DFT results

Calculations on ZrHf3S8 (#10) with GLLB-SC (remark: doubtful) yield an electron effective mass of 0.64 electron masses.
Calculations on SbTaCl8 (Cmmm) (at 2 GPa) with PBE+D3(BJ) yield an electron effective mass of 0.52 electron masses.
With DFT (LDA), we obtain for Ga4SeS3 (#156) (biaxially strained by -0.75% in the (0001) plane) (remark: doubtful) an electron effective mass of 0.16 electron masses.
Calculations on B1 cesium fluoride (2 GPa) with DFT (LDA) yield an electron effective mass of 1.01 electron masses.